First-principles data

(010)-oriented Bi2Sb2S3Te3 surface in Cm, 6.2 Å film by PBEsol (remark: doubtful: the cell's symmetry or starting geometry may have kept it from a lower structure) → conduction band minimum below the vacuum level 4.59 eV
(11-20)-oriented Cd4HgS5 surface in R3m, 8.4 Å film by Stillinger-Weber (force field) → γ_surf 0.87 J m-2
TiSi2, (001)-oriented film, about 11 Å thick by LDA → electronic DOS in a window of about ±0.2 eV centered on the Fermi energy 0.566 states/eV per atom
Hf2V2GeSi in P4mm by r²SCAN → electronic DOS in a window of about ±0.4 eV centered on the Fermi energy 0.431 states/eV per atom